Q: What does AM05 give for AgZn4 in I4/mmm (remark: doubtful)?
A: The average DOS within approximately ±0.4 eV of the Fermi level is 0.254 states/eV per atom.

Q: What does DFT-PBEsol give for CrMnRh4Al2 in P4/mmm?
A: The average DOS within approximately ±0.4 eV of the Fermi level is 0.641 states/eV per atom, the spin polarization near the Fermi level is 79.35 % and the maximum local spin moment is 3.584 μB.

Q: What does r2SCAN+D3(BJ)-ATM give for CaScCu2Ga2(11-20) in P-3m1 (8.6 Å film)?
A: The average DOS within approximately ±0.2 eV of the Fermi level is 0.683 states/eV per atom.

Task: estimate the DFT-PBEsol result for substitutional W on the Ti site in TiCoNiGa in F-43m (1 in 8).
Answer: average DOS within approximately ±0.4 eV of the Fermi level 0.890 states/eV per atom, spin polarization near the Fermi level -3.28 % and maximum local spin moment 0.518 μB